Simulation summary

## VC (space group Fm3̄m), bound O–vacancy pair, with the vacancy on the C site,, oxygen with 6 V in its first coordination shell
r²SCAN results
remark: run without spin, though r2SCAN would give the crystal moments
shortest O-V distance: 2.20 Å
distance of O from the nearest ideal C site (a vacated one): 0.00 Å